DFT results

trigonal SnHf2O6 (P-3m1, no. 164) by SevenNet-0+D3(BJ) (machine-learned potential) -> E_form -2.92 eV per atom
TiSi2C3 (P63mc) by SevenNet-0 (machine-learned potential) -> E_form -0.26 eV per atom
CdCl2, 2D slab by r2SCAN meta-GGA -> E_form -1.33 eV per atom
trigonal Sn3WS7Se (P3m1, no. 156) by DFT (PBEsol) (remark: doubtful: it includes the strain energy of another functional's geometry) -> E_form -0.35 eV per atom
cubic W8Ni3Co (Pm-3m, no. 221) by DFT (PBEsol) -> E_form 0.79 eV per atom
tetragonal BiPtMn (P4_2/mmc, no. 131) by MACE-MPA-0 (machine-learned potential) -> E_form -0.06 eV per atom
GeSiCSn (P3m1) by MACE-MPA-0 (machine-learned potential) -> E_form 0.36 eV per atom
trigonal Nb4TaTiN6 (P3m1, no. 156) by PET-OMat-S (machine-learned potential) -> E_form -1.06 eV per atom
rhombohedral TaZrCSi (R3m, no. 160) by DFT (PBE) -> E_form -0.58 eV per atom
monoclinic Sn5Ge7 (Cm, no. 8) by BLYP -> E_form 0.10 eV per atom
L12 GaFe3 by DFT (PBE) -> E_form -0.13 eV per atom
tetragonal Bi4Mn2CaBa (P4mm, no. 99) by DFT (PBE) (remark: not the ground state; doubtful: it includes the strain energy of another functional's geometry) -> E_form -0.29 eV per atom
monoclinic ordered Sc0.5Al0.5N (C2/m, no. 12) by PET-OMAD-S (machine-learned potential) -> E_form -1.61 eV per atom
tetragonal Fe2Tm2Mg (P4/mbm, no. 127) by DFT (PBE) -> E_form -0.03 eV per atom
tetragonal Co2FeMn (P4/mmm, no. 123) by SCAN (remark: doubtful: it includes the strain energy of another functional's geometry) -> E_form -0.22 eV per atom
trigonal HgCdMgSe3 (P3m1, no. 156) by PET-MAD-S 1.6 (machine-learned potential) -> E_form -0.83 eV per atom
tetragonal SnCdO2 (P4mm, no. 99) by PBE+D3(BJ) -> E_form -1.01 eV per atom
CsCl-type PdZn by r2SCAN meta-GGA -> E_form -0.57 eV per atom
trigonal NiBr2 (P-3m1, no. 164), started as octahedral (1T) by DFT-LDA (remark: doubtful: it includes the strain energy of another functional's geometry) -> E_form -0.58 eV per atom; vs experiment: formation enthalpy = -212 kJ/mol (CdI2 type)
hexagonal ZnSnS2 (P-6m2, no. 187) by vdW-DF2 -> E_form -0.66 eV per atom
tetragonal SnNiIn2 (P4/mmm, no. 123) by DFT (PBEsol) (remark: doubtful: it includes the strain energy of another functional's geometry) -> E_form -0.01 eV per atom
rhombohedral AlBiO3 (R3, no. 146) by DFT (PBEsol) -> E_form -2.02 eV per atom
CoNi3Si8 (Pm-3m) by DFT (PBE) -> E_form -0.41 eV per atom
rhombohedral Cs6OI4 (R-3c, no. 167) by DFT-LDA (remark: doubtful: it includes the strain energy of another functional's geometry) -> E_form -1.89 eV per atom